First-principles data

[PBE] InAl4Sb5(11-20) slab in R3m, rhombohedral, 4.5 Å slab: γ_surf = 0.4 J/m2
[PBEsol] Ta2WMo2(010) slab in Fmmm, orthorhombic, 9.1 Å slab: γ_surf = 2.9 J/m2
[SevenNet-l3i5 (machine-learned potential)] Ru2Pt in Immm, (010) surface, 3.8 Å film: γ_surf = 1.9 J/m2
[SevenNet-l3i5 (machine-learned potential)] NiAs-type CrSb(10-10) slab, 6.8 Å slab: γ_surf = 0.9 J/m2
[EAM (force field)] bcc W(111) slab, 10.9 Å slab: γ_surf = 3.0 J/m2 [lab value: W (Im-3m): mean surface energy = 2.8 J/m² (crystal-vapor)]
[rigid-ion Morse (force field)] MgZn3O4(010) slab in Amm2, orthorhombic, 4.0 Å slab: γ_surf = 3.0 J/m2
[PET-MAD-S 1.6 (machine-learned potential)] Au3AgIn(11-20) slab in P3m1, trigonal, 9.2 Å slab: γ_surf = 0.7 J/m2
[SevenNet-l3i5 (machine-learned potential)] Ba3Sc2O6(101) slab in I4/mmm, tetragonal, 12.1 Å slab: γ_surf = 0.6 J/m2
[PBE] HfTiH4(11-20) slab in R-3m, rhombohedral, 6.6 Å slab: γ_surf = 1.6 J/m2
[PET-OMat-S (machine-learned potential)] wurtzite InN(11-20) slab in P6_3mc, hexagonal, 3.5 Å slab: γ_surf = 1.1 J/m2
[PBE+D4] AlCu(010) slab in P2_1/m, monoclinic, 8.1 Å slab (remark: doubtful: it includes the strain energy of another functional's geometry): γ_surf = 1.8 J/m2
[LAK] zinc-blende CdTe(110) slab, 11.7 Å slab (remark: doubtful: it includes the strain energy of another functional's geometry): γ_surf = 0.3 J/m2